Calculated properties

Formula, Symmetry, Case, Functional, Remark, Result
"H2* → 2H* step on Ru(10-15) precovered with N,N'-dimethylacetamidinate (Me-amd) at 2.4 per nm²", -, "1.69 nm² cell, Me-amd: N,N'-dimethylacetamidinate", RPBE//rev-vdW-DF2, an adsorbed state may be short-lived; it may split as it lands, "E_TS − E_IS, with the adsorbed reactant as initial state 0.69 eV"
gaseous AlH3(py), -, name: trihydrido(pyridine)aluminium, G0W0@ωB97X-D3(BJ)//ωB97X-D3(BJ), not checked against measurements, "binding energy of occupied level 8 counted down from the HOMO, degenerate levels counted once 15.0 eV; binding energy of occupied level 9 counted down from the HOMO, degenerate levels counted once 16.0 eV; binding energy of occupied level 10 counted down from the HOMO, degenerate levels counted once 17.2 eV; binding energy of occupied level 11 counted down from the HOMO, degenerate levels counted once 17.4 eV; binding energy of occupied level 12 counted down from the HOMO, degenerate levels counted once 19.0 eV; binding energy of occupied level 13 counted down from the HOMO, degenerate levels counted once 21.7 eV"
InAs (F-43m) with Tl on 1.56% of the In sites (2.8×10²⁰ cm⁻³), -, "periodic array of neutral dopants, at the undoped r2SCAN+rVV10 lattice", r2SCAN, not checked against measurements, average relative change in lattice parameter for an unconstrained cell 0.038 %; dopant lattice expansion coefficient β = (Δa/a)/N 1.36 Å^3; theoretical change in E_g due only to the lattice strain from the dopants -0.006 eV
gas-phase protolysis Ru(CH2CHCH2)2(cod) + HCl → Ru(CH2CHCH2)(cod)Cl + CH3CHCH2, -, "cod: 1,5-cyclooctadiene", PBE0-D3(BJ)//ωB97X-D3(BJ), the same calculation in ωB97M-V missed its lab check on activation energies, enthalpy of the singlet transition state for step 1 of 2 relative to the separated reactants at 298 K 46.3 kJ/mol
monoclinic ZrO2, P21/c, "Ag migration by the interstitial mechanism, path: the lowest for long-range travel, charge +2", PBEsol, a rival form or path lies close; the supercell may bias an open shell's anisotropy; not checked against measurements, "lowest principal value of the elastic dipole difference, saddle point minus orientation-averaged ground state (positive = expansive) 9.6 eV; middle principal value of the elastic dipole difference between the transition state and the orientational average of the ground state, positive for expansion 11.3 eV; highest principal value of the activation elastic dipole tensor (saddle point minus orientation-averaged ground state, positive for expansion) 19.3 eV"
AlRh, Pm-3m, "vanadium diffusion via vacancies, substitutional on the Al site, paired with V_Al", optB86b-vdW on r2SCAN geometries, not checked against measurements, "vacancy–solute binding energy, positive for attraction 0.03 eV"
Ni in place of one Sc atom in the top plane of the Sc-terminated ScSi(010) surface, -, axes c < a < b, rev-vdW-DF2, this method missed its lab check on pure metals, ΔE_subst with ferromagnetic Ni(s) as source and Sc(s) as sink 1.43 eV; segregation energy relative to the equivalent site 4.8 Å below the surface (negative if this site is favored) -0.88 eV
Al3Cu2, P-3m1, "N at a vacancy of Cu near Cu on Al's site, replacing one 1a Al atom", RPBE, not checked against measurements; may depend on the cell's size, "E_f − E_f(N_i–V_Al), with V_Al on the 1a site -1.08 eV"
bare Ta(110), -, "band of the bend of CH bonded to two C and Ru (mixed with the C-C stretch of CH bonded to two C and Ru; the highest in wavenumber of 6 such; 2 modes per cell) at the reacting site after the step RuCp2 → Ru(C5H5)* + C5H5*, 1.2 nm² cell", rev-vdW-DF2, not checked against measurements; the product may have lower forms, infrared band strength per cell for out-of-plane polarisation 0.1 km/mol
(0001)-oriented β-Si3N4 with surface concentrations of 6.0 × 10¹⁴ OH/cm² and 6.0 × 10¹⁴ NH/cm², -, "C atom (in C11H24N3Zr; bonded to H, 2 C and Zr; one of 5 alike) of reacted ZrCp(NMe2)3 (turned into C11H24N3Zr (with H from the slab, on O)), adsorbed at an areal density of 0.67/nm²", r2SCAN+rVV10, "the surface is metastable, as it has a lower form; other products may be lower", bond length d(C-H) 1.08 Å; minimum bond distance r_min(C–C) 1.41 Å; longest C-C bond distance 1.42 Å; bond length d(C-Zr) 2.52 Å; z coordinate relative to the highest non-hydrogen atom of the slab without adsorbate 4.0 Å
"Si nitride Si-N bond cleavage by HF2⁻ (SiF3-NHSiH3 cluster, aqueous phase)", -, "explicit solvation by 4 further H2O, 1 mol dm⁻³ etchant, by an associative mechanism", ωB97M-V/SMD//B3LYP-D4, this method missed its lab check; ωB97M-V's Si-N barriers are far below those from measured etch rates, "gas-phase electronic energy term in the Gibbs free energy barrier ΔG‡ at 25 °C 28.6 kJ/mol; solvation contribution to the Gibbs free energy of activation (implicit solvent, 25 °C) 18.7 kJ/mol; zero-point vibrational energy (ZPVE) contribution to the Gibbs energy of activation at 25 °C -13.9 kJ/mol; thermal enthalpy part of the Gibbs energy barrier at 25 °C 4.0 kJ/mol; entropic component of the activation free energy (−TΔS, 25 °C) -10.2 kJ/mol"
non-crystalline Ga-Zn oxide of metal composition Ga:Zn = 1:1, -, "O atom (bonded to 2 Ga and 2 Zn; 3.82 Å from the defect) at interstitial H (charge +1; as a hydroxyl; nearest metals Ga at 2.4 Å, Zn at 2.6 Å, Ga at 2.7 Å, Zn at 2.9 Å and Ga at 3.1 Å)", r2SCAN, such values missed their lab check; a learned potential made the glass, ¹⁷O quadrupolar coupling constant C_Q 2.60 MHz; EFG tensor asymmetry 0.30
"SiO2(101) (α-cristobalite, OSiMe3: 2.4 nm⁻², OH: 2.4 nm⁻²)", -, "O atom (in a molecule with no bond to the surface; bonded to C; accepting an H bond from O) of intact adsorbed butanal, adsorbed at an areal density of 0.61/nm²", PBEsol ΔSCF on r2SCAN+rVV10 geometries, "its lab check passed, but had no case like this; one of several forms of this termination; at best metastable, as a reacted form is lower; less sure, as electrons probably drifted into a level that the hole pulls down", "O 1s BE (vs. E_vac of the adsorbate-free surface, one-point calibration to experiment) 537.52 eV; O 1s BE shift from the substrate signal 0.30 eV"
"Si(100)-(2×1), with one H on each dimer atom", -, "reaction Si-H* + InCp → Si-In* + CpH (ligand exchange on a hydrogen-ended surface), 1.18 nm² cell", r2SCAN+rVV10, not checked against measurements, "initial-state adsorption energy ΔE_ads (negative if energetically favourable) -0.33 eV; reaction energy after byproduct desorption, relative to the separated reactants 0.83 eV; energy of reaction with all products still adsorbed, relative to the isolated reactants 0.28 eV; ΔE_des (gaseous product) 0.55 eV"
bare anatase TiO2(101), -, "Cl atom (bonded to Ta; 2.4 Å above the adsorbate-free surface's top heavy atom; one of 2 alike) of intact adsorbed TaCl5, coverage 0.86 per nm²", r2SCAN+rVV10, -, bond length d(Cl-Ta) 2.30 Å
bare Mo(110) slab, -, "O atom (bonded to C and Hf) of intact adsorbed Hf(OEt)4, adsorbed at an areal density of 0.65/nm²", RPBE ΔSCF on r2SCAN+rVV10 geometries, "its lab check passed, but had no case like this", "O 1s BE (vs. E_F, one-point calibration to experiment) 531.36 eV"
α-Al2O3, R-3c, "C on Al's site next to La on Al's site, in its lowest form at each charge", HSE06, the supercell may bias an open shell's anisotropy; not checked against measurements, lowest eigenvalue of the elastic dipole tensor in charge state 0 (positive for lattice expansion) 18.3 eV; second-largest principal component of the elastic dipole tensor for charge state 0 (positive if the defect expands the lattice) 31.0 eV; maximum eigenvalue of the elastic dipole tensor P_ij for q = 0 (positive = expansive) 48.1 eV
C-type Y2O3, -, "pair made of N replacing O and F replacing O, charge -1, spin 1/2, about C1 symmetry, nucleus: Y with 6 O at 2.28 to 2.34 Å, 3.84 Å from the atom with the most spin", DD-PBE0 on HSE06 geometries, "hardly checked against measurements for such a metal; this charge is never the stable one; the orbital term is left out, and may be large; the isotropic part lacks core polarization", isotropic HFCC of ⁸⁹Y -26.6 MHz; anisotropic ⁸⁹Y hyperfine parameter b (A∥ = a + 2b) -1.42 MHz
W(CO)4* on W(110), -, -, rev-vdW-DF2, a ligand is bound by another atom than usual, work function shift on adsorption at 1 adsorbate per 1.14 nm² 0.24 eV; highest harmonic vibrational frequency of the adsorbate 1556 cm⁻¹
"In-Ga-Zn oxide (amorphous, 1:4:1 metal atomic ratio)", -, "Ga atom (bonded to 5 O; 3.85 Å from the defect) at an O vacancy holding one H (charge +1; as H on metal; the missing O was bonded to 2 Ga; nearest metals Ga at 1.8 Å, Ga at 2.4 Å, Zn at 2.7 Å, Ga at 2.9 Å and Zn at 3.0 Å)", HSE06 on r2SCAN geometries, such values missed their lab check; a learned potential made the glass, ⁷¹Ga quadrupole coupling constant (C_Q) 15.5 MHz
F-43m GaP host with tellurium incorporated at 1.56% of the phosphorus lattice positions (3.9×10²⁰ cm⁻³), -, "regularly spaced neutral dopants, constrained to the pristine r2SCAN cell, no SO coupling", LAK on r2SCAN geometries, the same calculation in HSE06 missed its lab check; the sampled k-points may miss some valleys, "electron optical effective mass (undoped host, same electron concentration, jellium background) 0.401 m₀; bare plasma energy of the jellium-doped host at the same electron density 1.15 eV"
"In-Ga-Zn oxide (amorphous, 5:1:6 metal atomic ratio)", -, "Zn atom (bonded to 3 O; to 4 O without the defect; 1.95 Å from the defect) at an O vacancy (charge 0; the missing O was bonded to 1 In and 3 Zn; nearest metals In at 1.8 Å, Zn at 1.9 Å, Zn at 2.1 Å, Zn at 2.7 Å and Zn at 3.7 Å)", r2SCAN, not checked against measurements; a learned potential made the glass; with the core hole its sign may differ, "initial-state Zn 1s binding energy relative to the average for zinc in the defect-free film 0.79 eV; initial-state contribution to the Zn 1s binding energy shift, referenced to the same atom with no defect present 0.83 eV"
amorphous Ga-Zn oxide (Ga:Zn = 1:5), -, "O atom (bonded to 4 Zn; 3.28 Å from the defect) at an O vacancy (charge 0; the missing O was bonded to 2 Ga and 1 Zn; nearest metals Ga at 1.5 Å, Ga at 1.5 Å, Zn at 2.1 Å, Zn at 3.0 Å and Zn at 3.4 Å)", HSE06 on r2SCAN geometries, such values missed their lab check; a learned potential made the glass, ¹⁷O quadrupolar coupling constant C_Q 2.33 MHz
GaN, -, "pair made of Mn replacing Ga and Al replacing Ga, charge -1, spin 5/2, about C1 symmetry, nucleus: Ga with 4 N at 1.91 to 1.96 Å, 3.18 Å from the atom with the most spin", DD-PBE0 on HSE06 geometries, the isotropic part lacks core polarization, isotropic hf interaction constant a of ⁶⁹Ga 8.83 MHz; anisotropic part (A∥ − a_iso)/2 of the ⁶⁹Ga hyperfine interaction 0.62 MHz
Pd2Si, P-62m, "bound B–vacancy pair, with the vacancy on the Pd site,, minimum-energy Pd position, B coordination: 2 Si + 4 Pd", r2SCAN, -, "lowest of the three local vibrational mode energies of B (host atoms fixed) 42 meV; B vibrational energy ħω (middle of three modes, frozen host lattice) 51 meV; highest of the three localised-mode energies of boron (frozen host) 70 meV"
"In-Ga-Zn oxide (amorphous, 3:1:1 metal atomic ratio)", -, "O atom (bonded to 3 In; to 4 In without the defect; 2.84 Å from the defect) at an O vacancy with one H 3.9 Å away (charge +1; as H on metal; the missing O was bonded to 1 In and 3 Zn; the metals nearest to the vacant site are Zn at 2.0 Å, Zn at 2.1 Å, Zn at 2.4 Å, In at 2.5 Å and In at 3.0 Å)", r2SCAN, "not checked against measurements; a learned potential made the glass; without the cell's charged background, about 0.2 eV higher per unit of positive charge; with the core hole its sign may differ", "initial-state O 1s binding energy relative to the average for oxygen in the defect-free film -0.06 eV; initial-state contribution to the O 1s binding energy shift, referenced to the same atom with no defect present -0.24 eV"
bare Pd(111) slab, -, "C atom (bonded to 2 H and 2 C; one of 2 alike) of intact adsorbed Ru(EtCp)2, adsorbed at an areal density of 0.95/nm²", RPBE ΔSCF on r2SCAN+rVV10 geometries, "not checked against measurements; partly dissociated, with a bond stretched by over 18%", "core-level C 1s binding-energy shift (relative to C bonded to 2 H and 2 C in gaseous Ru(EtCp)2, after adding the adsorbate-free surface's work function) -0.74 eV"
interstitial Sc atom in porous organosilicate glass (SiCOH) with two methyls per three Si atoms, -, "charge state 0, ground-state site in each structural model, averaged over models", DD-PBE0 on r2SCAN geometries, not checked against measurements; the glass is a bond-switching model, solution energy (atomic Sc reference) -1.97 eV
monoclinic HfO2, P21/c, "Sr on Hf's site next to Ti on Hf's site, charge -2, atom: O with 1 Ti at 1.77 Å, 1 Hf at 2.12 Å and 1 Sr at 2.36 Å, 1.8 Å from the defect", PBEsol ΔSCF on r2SCAN geometries, such values missed their lab check, oxygen 1s core-electron binding energy minus its value at the same site in the defect-free lattice -0.50 eV; O 1s BE shift referenced to the mean over O sites in the pristine host -0.74 eV
amorphous Ga-Zn oxide (Ga:Zn = 5:1), -, "O atom (bonded to 3 Ga at 1.87 to 1.94 Å), defect-free, quenched sample 7", r2SCAN, such values missed their lab check; a learned potential made the glass, ¹⁷O quadrupolar coupling constant C_Q 4.89 MHz; EFG tensor asymmetry 0.43
MgO, Fm-3m, "Zr on Mg's site, charge 0, spin 1, about D4h symmetry, nucleus: Mg with 6 O at 2.10 to 2.13 Å, 3.0 Å from the atom with the most spin, mean of 8 alike", DD-PBE0 on HSE06 geometries, -, ²⁵Mg nuclear quadrupole coupling constant 1.32 MHz; site spin magnetisation (Voronoi-cell integration) 0.017 electrons
CuAu-I ordered GaInAs2, P-4m2, "Pd replacing Ga, ordered alloy, lowest-energy configuration for each charge state", DD-r2SCAN, the spin is unsure; not checked against measurements, "V_rel (q = +1, E_F = VBM) -1.6 Å^3; relaxation volume in charge state +1 with the Fermi level at the conduction band minimum 14.3 Å^3; biaxial strain coefficient of the formation energy ((001) plane, tensile strain positive) in charge state +1, Fermi energy at the valence-band maximum -91 meV/%; min. dE_f/dε over orientations (uniaxial stress ∥ [100], tetragonal cell, tensile ε > 0, q = +1, E_F = E_VBM) -111 meV/%; max. dE_f/dε over orientations (uniaxial stress ∥ [100], tetragonal cell, tensile ε > 0, q = +1, E_F = E_VBM) 22 meV/%"